According to r2SCAN, Ta2CoAl3 (space group R-3m) (at 7.5 GPa) (remark: doubtful) has a c-axis Drude plasma frequency of 3.711 eV.

At the PBEsol level, As2 Ba2 Ni1 Zn1 (space group P-6m2) (remark: doubtful) shows a c-axis Drude plasma frequency of 1.483 eV.

According to PBEsol, Al1 In2 Ti3 (space group P4/mmm) (on the lattice of Sc3In2Al) (remark: doubtful) has a c-axis Drude plasma frequency of 2.112 eV.

At the r2SCAN level, Ba1 La1 Sn2 Zn2 (space group P-3m1) (on the lattice of BaSrZn2Sn2) (remark: doubtful) shows a c-axis Drude plasma frequency of 0.371 eV and a ρλ along the c-axis of 818.6 10⁻¹⁶ Ω m².

At the r2SCAN level, Cu1 Nb1 Ru2 W2 (space group P4mm) (remark: doubtful) shows a c-axis Drude plasma frequency of 4.427 eV and a ρλ along the c-axis of 16.16 10⁻¹⁶ Ω m².

According to r2SCAN, Sr2AuAl (space group R3m) (on the lattice of Sr2PdAl) (remark: doubtful) has a c-axis Drude plasma frequency of 2.171 eV.

At the PBEsol level, ZrNbSe4 (space group I-4m2) (-1% uniaxial strain along [001]) (remark: doubtful) shows a c-axis Drude plasma frequency of 2.477 eV.

According to PBEsol, As1 Cu1 La1 (space group P-6m2) has a c-axis Drude plasma frequency of 2.937 eV, a directionally averaged resistivity–mean free path product of 14.60 10⁻¹⁶ Ω m², a bulk resistivity × MFP, basal plane of 13.36 10⁻¹⁶ Ω m², a ρλ along the c-axis of 17.96 10⁻¹⁶ Ω m², a Hill-averaged Poisson ratio of 0.232 and a longitudinal acoustic velocity (polycrystalline average) of 4.897 km/s.

At the r2SCAN level, As2 Au2 Ba1 La1 (space group P-3m1) (on the lattice of BaLaNi2As2) (remark: doubtful) shows a c-axis Drude plasma frequency of 1.017 eV and a ρλ along the c-axis of 194.6 10⁻¹⁶ Ω m².

At the r2SCAN level, Pt1 Rh2 W3 (space group P4/mmm) (remark: doubtful) shows a c-axis Drude plasma frequency of 4.416 eV.

According to PBEsol, Ir1 O2 Pd1 (space group R-3m) (remark: doubtful: two programs disagree under PBEsol) has a c-axis Drude plasma frequency of 0.763 eV and a ρλ along the c-axis of 342.8 10⁻¹⁶ Ω m².

According to PBEsol, As2 Ba2 Cu1 Ni1 (space group P-6m2) (remark: doubtful) has a c-axis Drude plasma frequency of 0.377 eV.

According to r2SCAN, Ge2 Ti2 Y1 (space group I4/mmm) (remark: doubtful) has a c-axis Drude plasma frequency of 4.258 eV.

According to r2SCAN, ZrMoGe2Sb2 (space group P4mm) (remark: doubtful) has a c-axis Drude plasma frequency of 2.353 eV and a ρλ along the c-axis of 40.51 10⁻¹⁶ Ω m².

At the PBEsol level, Cu2 Ta1 (space group I4/mmm) shows a c-axis Drude plasma frequency of 6.106 eV, a directionally averaged resistivity–mean free path product of 5.653 10⁻¹⁶ Ω m², a bulk resistivity × MFP, basal plane of 4.932 10⁻¹⁶ Ω m², a ρλ along the c-axis of 7.989 10⁻¹⁶ Ω m², a Hill-averaged Poisson ratio of 0.371 and a longitudinal acoustic velocity (polycrystalline average) of 4.476 km/s.

According to r2SCAN, Ca1 Ga2 Si2 (space group P-3m1) (remark: doubtful) has a c-axis Drude plasma frequency of 2.414 eV.